formula, symmetry, system, method, remark, result
IrxRh1−xGe (x = 0.5), "Pnma, #62", disordered solid solution, DFT (r2SCAN), -, heat of formation -0.45 eV/atom
RbBSe3, P21/c, "As on Se's site, site 4e at 0.44 0.68 0.68", hybrid DFT (HSE06), -, (+/0) CTL above the VBM 0.63 eV; donor ionization energy (+/0) 1.87 eV; acceptor ionization energy (0/−) 0.99 eV; (0/−) CTL below the CBM 1.51 eV
SrMnO3, C2221, "(001) surface, ending in O over Mn, from the bulk band edges", r2SCAN+U, -, ionization energy 8.09 eV
Al2Te5, "C2/m, #12", "Se atom occupying a Te lattice site, site 4i at 0.18 0 0.61, in the growth that favours it most", r2SCAN+rVV10 with HSE06 band edges, -, defect formation enthalpy with the Fermi energy at midgap 0.13 eV
HfAu4In, C2/m, "(001) surface, ending in half a plane of In over Au", DFT (r2SCAN), -, workfunction 4.44 eV
c-silicon, -, defect pair of a Cl interstitial defect and a Te substitutional, hybrid DFT (HSE06), -, net spin magnetic moment ms at defect charge +1 0 μ_B
Cd2Sn2SbP3, C2, Sb vacancy, r2SCAN+rVV10 with HSE06 band edges, further charges may be stable, acceptor ionization energy (0/−) 0.24 eV; (0/−) CTL below the CBM 0.56 eV
Ge2S4Si, "P21/c, #14", Ge on the Si site, r2SCAN+rVV10 with HSE06 band edges, -, ZPL (h⁺ capture at q = -2) 1.62 eV; lattice relaxation energy for hole capture by the -2 charge state 0.65 eV; mean phonon energy Eph for capture of a hole by the -2 charge state 18 meV; lower bound on the Huang–Rhys factor S for hole capture in charge state -2 35.6; classical barrier height Eb for nonradiative h⁺ capture at q = -2 0.37 eV; PL band maximum ħω_max for radiative capture of a VBM hole in charge state -2 0.98 eV